Calculated properties

Formula; Symmetry; Case; Functional; Remark; Result
InGaZnO₄ in the amorphous phase; -; O atom (bonded to 1 In, 1 Ga and 1 Zn at 1.90 to 2.11 Å), no defects, quench #4; LAK on r2SCAN geometries; "such values missed their lab check; a learned potential made the glass"; ¹⁷O NMR quadrupolar coupling parameter C_Q 4.43 MHz
isolated system of one neutral strontium atom and one neutral ruthenium atom; -; spin treatment: unrestricted, state: lowest found; scalar-relativistic Hartree-Fock; unlike r2SCAN's; "excess of α over β electrons at an interatomic distance of 0.7 Å 2; excess of α over β electrons at an interatomic distance of 1.8 Å 2"
an O vacancy with added N near the interface of amorphous HfO2 on amorphous In3GaZn2O8; -; 0.5 Å into the amorphous In3GaZn2O8 from interface 1; TASK; "one site in one model; the glass itself may hold the carrier; includes a wider rearrangement of the stack; the same calculation in HSE06 missed its lab check"; "E(+3/0) − EV, with EV of amorphous In₃GaZn₂O₈ 0.74 eV; E(0/-1) − EV, with EV of amorphous In₃GaZn₂O₈ 0.91 eV"
Au; Fm3̄m, No. 225; sheared along [100] on (001), cell otherwise free to relax; r2SCAN; -; frequency of the softest non-translational phonon mode in a small supercell under 5.2% shear strain (negative values denote imaginary modes) 1.17 THz
clean (110) facet of Mo; -; "MoOF4 adsorbed on a full inhibitor layer of (dimethylamino)trimethylsilane (bound by SiMe3(NMe2) → SiC5H14N* + ½ H2; 2.0 per nm²), less one molecule per cell,, supercell area of 1.54 nm²"; transition-state theory on r2SCAN+rVV10; "not checked against measurements; with estimated vibrations"; "Ea(molecular desorption, 400 °C) in the Arrhenius rate law 4.35 eV; log10 A (s⁻¹), molecular desorption, 400 °C 17.2; 250 °C rate constant for desorption as the intact molecule, as log10(k/s⁻¹) -24.7; 400 °C rate constant for desorption as the intact molecule, as log10(k/s⁻¹) -15.4; 550 °C rate constant for desorption as the intact molecule, as log10(k/s⁻¹) -9.5"
CH₃CHCH₃ adsorbed on the Si-terminated (112) surface of tetragonal WSi₂; -; -; optB88-vdW//rev-vdW-DF2; the same calculation in rev-vdW-DF2 missed its lab check; formation energy w.r.t. CH₄(g) + H₂(g) 0.66 eV
AlMe2(OiPr) adsorbed on bare Ge(100), with buckled dimers (p(2×2)); -; undissociated, 0.78 molecules/nm²; HSE06-D3//r2SCAN+rVV10; "the same calculation in r2SCAN+rVV10 missed its lab check; counts from the monomer, though the vapour can be largely dimers"; adsorption energy (negative if bound) -2.14 eV
clean (111) facet of Cu; -; "reaction HfCl4 → HfCl3* + Cl* at a full inhibitor layer of methanesulfonic acid (bound by MeSO3H → CH3SO3* + ½ H2; 5.4 per nm²), supercell area of 1.48 nm²"; r2SCAN+rVV10; "not checked against measurements; an inhibitor lifts off the surface, over an unknown barrier; from a constrained structure, not a true saddle; includes a rearrangement of the surface; the inhibitors move aside, over an unknown barrier; the reference layer relaxed to a lower form; the top may be a constrained point on the way into the layer"; "ETS relative to the separated reactants -0.61 eV; TS energy on the inhibited surface relative to that on the uninhibited surface, each at its best site 0.50 eV"
Ga-doped anatase TiO₂ with 2 Ga on the Ti sublattice and 2 H at interstitial sites per 8 f.u.; -; minimum-energy configuration among those examined, no residual stress, sp. gr. P21, anatase parent-cell axes (a ≤ b), monodomain at constant strain and 0 K; PBEsol; the same calculation in r2SCAN+rVV10 missed its lab check; "average static dielectric constant 36.6; εs along a 45.5; εb(0) 45.5; static relative permittivity along the c axis 18.8"
P substituting for Cu at the (112)[1-10] symmetric tilt grain boundary in θ-CuAl2; -; 1.21 solute atoms per nm²; LAK + Landauer transport; "the same calculation in r2SCAN missed its lab check on pure metals' clean boundaries; may include another fault beside the boundary; a lower structure may exist; may not be converged"; "increase in resistance-area product over the clean boundary 0.149 fΩ m²; specific resistance 0.762 fΩ m²; mean reflection coefficient for electrons 42.6 %; Landauer–Büttiker conductance per unit area 0.5592 ×10¹⁵ S/m²"
O vacancy near an interface of the HfO₂/SiO₂/Si(001) stack; -; 0.8 Å into the amorphous SiO2 from interface 3, the second interface of SiO2 with HfO2, total charge +1, reaction: H in the O vacancy → the vacancy + H on a nearby anion; HISS; "one path at one site in one model; not checked against measurements"; Ea,fwd 2.15 eV
dried amorphous SiO2, with strained, exposed Si and 1.4 free OH per nm²; -; reaction O-H* + SiMe3(NMe2) → O-SiMe3* + HNMe2 (SiMe3(NMe2) = (dimethylamino)trimethylsilane), 1.45 nm² cell; rev-vdW-DF2//r2SCAN+rVV10; "not checked against measurements; one patch of a glass that a learned potential made; the slab has a lower form"; "E(adsorbed products) − E(separated reactants) -1.37 eV; overall reaction energy, separated reactants to separated products -0.96 eV; product desorption energy 0.41 eV"